Simulation summary

* tetragonal Y2NdO4Cl [P4/mmm]: DFT (r2SCAN) (remark: doubtful: the cell isn't fully relaxed) volume 17.4 Å³ per atom
* monoclinic BiAs3Se6 [P21/m]: hybrid DFT (HSE06) lattice constant a 11.72 Å, lattice constant b 3.829 Å, lattice constant c 12.60 Å, density 5.594 g/cm³, mean distance to the nearest neighbour 2.514 Å, β of the conventional cell 107.7 °
* rhombohedral Al2Ga4InAs7 [R3m]: MACE-MPA-0 (machine-learned potential) elastic constant C44 25.17 GPa, Poisson's ratio (Hill average) 0.303, Vickers hardness (empirical estimate) 4.455 GPa, longitudinal speed of sound in a polycrystal 4.700 km/s, transverse speed of sound in a polycrystal 2.498 km/s, elastic Debye temperature 286.6 K
* hexagonal CoCuNb [P63/mmc]: DFT-PBEsol energy of formation -0.05 eV per atom
* Ag3PSe4 [Pmn21], -3% biaxial strain in the (001) plane: optB88-vdW computed band gap 0.60 eV
* hexagonal InScS2 [P63/mmc], +1% biaxial strain parallel to (10-10): DFT-PBEsol volume 21.7 Å³ per atom
* hexagonal Al3MnNi2Y3 [P-62m], -2.25% biaxial strain parallel to (0001): vdW-DF-cx density of states within about 0.2 eV of the Fermi level 0.730 states/eV per atom, spin polarisation near the Fermi level 6.28 %, largest spin moment on one atom 2.540 μB
* cubic Zn6Fe [Fm-3m], AFM, alternating (111) planes: DFT-PBEsol net moment 0.00 μB per atom